Task: estimate the DFT (r2SCAN) result for GdCoNi4 (Cmmm, no. 65) (remark: doubtful: it includes the strain energy of another functional's geometry).
Answer: excess enthalpy over a mechanical mixture of P6/mmm GdCo5 and P6/mmm GdNi5 5.549 meV atom⁻¹